When Gd replacing a host Hf atom at the head-to-tail 90° domain wall lying in the (011) plane of orthorhombic HfO₂ (Pca2_1, No. 29) (a twin that exchanges b and c, by the operation (a,c,b), charge -1, defect at (0, 0, 0) of the non-polar parent's cell, one defect per 74 Å² of wall) is calculated with r²SCAN+rVV10, the d_min(Gd) at the lowest-energy domain-wall site is 2.16 angstrom, the net atomic charge of Gd from Bader analysis, most stable site at the DW is 2.20 e, the distance from Gd to its nearest bonded neighbor in the preferred domain is 2.16 angstrom and the QB(Gd), lower-energy domain is 2.20 e.